DFT results

TaAlO4, (001) surface slab, thickness ≈ 10 Å
functional: optB88-vdW
ionization energy: 7.07 eV